Simulation summary

We ran r²SCAN with hybrid band edges on the interface between amorphous BaO and InGaAs2 (remark: a learned potential made the glass; this method failed its lab check) and found that its CBO (barrier for electrons) is 1.873 eV and its VBO (barrier for holes) is 1.303 eV.

When a TiC contact on BeTe(001) is calculated with r²SCAN with HSE06 band edges (remark: this method failed a lab check: a barrier's change between two contacts on one III–V crystal; this method failed a lab check: a barrier's change between two nitrides or other such compounds on Si or Ge), the n-type Schottky barrier height is 1.24 eV and the p-type Schottky barrier height is 1.17 eV.

When a cubic Ir(100)/tetragonal K2UO4(001) stack is calculated with r²SCAN+rVV10 with HSE06 band edges (remark: this method failed a lab check: a barrier's change between two metals on one substrate), the n-type Schottky barrier height is 1.98 eV and the p-type Schottky barrier height is 1.30 eV.

We ran r²SCAN with HSE06 band edges on a PtAl2 contact on AlSb(001) (remark: this method failed its lab check) and found that its n-type Schottky barrier height is 0.69 eV and its p-type Schottky barrier height is 0.88 eV.

We ran r²SCAN+rVV10 with HSE06 band edges on the Cd(10-10)/MoSe2 monolayer junction (remark: this method failed a lab check: a barrier's change between two contacts, against spectra) and found that its n-type Schottky barrier height is 0.531 eV and its p-type Schottky barrier height is 1.274 eV.

We ran r²SCAN+rVV10 with HSE06 band edges on Nb(110) on Zr-terminated orthorhombic perovskite-type CaZrO3(010) and found that its n-type Schottky barrier height is 1.56 eV.

We ran r²SCAN+rVV10 with HSE06 band edges on a hexagonal FeSn(0001)/cubic CdTe(111)B stack (remark: this method failed a lab check: a barrier's change between two metals on one substrate) and found that its n-type Schottky barrier height is 0.46 eV and its p-type Schottky barrier height is 0.83 eV.

We ran r²SCAN+rVV10 with HSE06 band edges on the TaN(100)/WSSe monolayer (Se side down) junction (remark: this method failed a lab check: a barrier's change between two contacts, against spectra) and found that its n-type Schottky barrier height is 0.433 eV and its p-type Schottky barrier height is 1.497 eV.

When a PdSn4 contact on ZnTe(001) is calculated with r²SCAN with HSE06 band edges (remark: this method failed its lab check), the n-type Schottky barrier height is 1.21 eV and the p-type Schottky barrier height is 0.75 eV.

We ran r²SCAN with HSE06 band edges on a RhPb2 contact on 3C-SiC(100) (remark: this method failed its lab check) and found that its n-type Schottky barrier height is 0.78 eV and its p-type Schottky barrier height is 1.44 eV.

We ran DFT (r2SCAN) on NiSi2(111) contact to Si(111) in the type-A epitaxial orientation, with indium substituted for silicon at the interface (1.95×10¹⁴ cm⁻²) (remark: an idealized interface; this method failed its lab check) and found that its electron SBH is 0.57 eV and its hole Schottky barrier height is 0.21 eV.

When W(110) on fluorite-type PbF2(111) is calculated with r²SCAN+rVV10 with HSE06 band edges, the n-type Schottky barrier height is 2.44 eV.